Calculated properties

Within r²SCAN, TiMoC (Pmn21) is found to have a formation energy of -0.58 eV per atom.

Within MACE-MPA-0 (machine-learned potential), CsK3Au2As2 (Pm) is found to have a formation energy of -0.49 eV per atom.

IrPtSi (F-43m) was studied in BLYP, where its formation energy equals -0.53 eV per atom.

TaAu (Pm-3m) (1 + 1 superlattice) was studied in MACE-MPA-0 (machine-learned potential), where its formation energy equals 0.21 eV per atom.

MgCuPdAu (Pmmm) was studied in PBEsol, where its formation energy equals -0.45 eV per atom.

SrInAlTe2Se2 (Pnc2) was studied in r²SCAN, where its formation energy equals -1.14 eV per atom.

AlSnS2 (I4/mcm) was studied in revTPSS (remark: doubtful: it includes the strain energy of another functional's geometry), where its formation energy equals -0.74 eV per atom.

SnBi3 (Pmm2) was studied in PBEsol, where its formation energy equals 0.03 eV per atom.

B4As3P (P-43m) was studied in PET-OMat-S (machine-learned potential), where its formation energy equals -0.10 eV per atom.

Pb2Sb2O7 (Imma) was studied in MACE-MPA-0 (machine-learned potential), where its formation energy equals -1.53 eV per atom.

Ga3AlBP5 (R3m) was studied in PET-MAD-S 1.6+D3(BJ) (machine-learned potential), where its formation energy equals -0.40 eV per atom.

Within r²SCAN+D3(BJ), Cs2Na2OI2 (I4/mmm) is found to have a formation energy of -1.59 eV per atom.

InPS3 (C2/m) was studied in PET-OMAD-S+D3(BJ) (machine-learned potential), where its formation energy equals -0.33 eV per atom.

Ba2ScAsO6 (Fm-3m) was studied in LDA (remark: doubtful: it includes the strain energy of another functional's geometry), where its formation energy equals -2.94 eV per atom.

BeAg2PbSe4 (I-4) was studied in r²SCAN+rVV10, where its formation energy equals -0.34 eV per atom.

Within HSE06, YNiP2 (I-4m2) is found to have a formation energy of -1.15 eV per atom.

In experiments on Ba3P2 (phase not stated), the formation enthalpy is -118 kcal/mol (298 K). Ba3P2 (P-3m1) was studied in r²SCAN, where its formation energy equals -1.22 eV per atom.

WNi3Ga2 (P4/mmm) was studied in HSE06 (remark: doubtful: it includes the strain energy of another functional's geometry), where its formation energy equals -0.21 eV per atom.

ZrInZn2 (I-4m2) was studied in r²SCAN, where its formation energy equals -0.11 eV per atom.

Within HSE06, MoRh (Cmmm) is found to have a formation energy of -0.23 eV per atom.

Within r²SCAN+D3(BJ), Y4CuZn2Al (R-3m) is found to have a formation energy of -0.37 eV per atom.

Within PBEsol, Ni3CuSn2 (P6/mmm) is found to have a formation energy of -0.05 eV per atom.

Within GAM, InGaSbN (P4/nmm) is found to have a formation energy of 0.56 eV per atom.

Ta2MoIr (Fm-3m) was studied in HSE06, where its formation energy equals -0.52 eV per atom.

Within MS0, Pt4GeSi (P4/mmm) is found to have a formation energy of -0.60 eV per atom.

Within PBEsol, Pd3Te2 (R32) is found to have a formation energy of -0.39 eV per atom.

SnPb2SSe2 (P-3m1) was studied in optB88-vdW, where its formation energy equals -0.67 eV per atom.

Bi2Sn3Sb6 (R3m) was studied in r²SCAN+SOC, where its formation energy equals 0.04 eV per atom.

La2Zn2AsP (C2/m) was studied in LDA (remark: doubtful: it includes the strain energy of another functional's geometry), where its formation energy equals -0.89 eV per atom.

NiAsS4 (C2/m) was studied in r²SCAN (remark: doubtful: it includes the strain energy of another functional's geometry), where its formation energy equals -0.16 eV per atom.

Within PET-MAD-S 1.6 (machine-learned potential), Cd2PdPtH8 (C2/m) is found to have a formation energy of 0.06 eV per atom.

Within r²SCAN, Hg2SiS4 (I-42m) is found to have a formation energy of -0.48 eV per atom.